{"compound": "β-Ga₂O₃", "space_group": "No. 12", "system": "magnesium at the gallium position (Mg_Ga), defect charge -1, Ga site with coordination number 6, local symmetry Cs", "method": "HSE06 at r²SCAN's lattice", "mean distance from Mg to 3 O neighbours (for the defect's Mg) [Å]": 2.014}